initially unpassivated copper (110) surface with iodine adsorbed to an areal density of 2.8 atoms/nm², removal of one surface atom as Cu(g), 0.72 nm² cell / r²SCAN+rVV10 (remark: not checked against measurements; an upper bound) / removal energy (at the easiest site found, with any ligands taken from the surface): 4.42 eV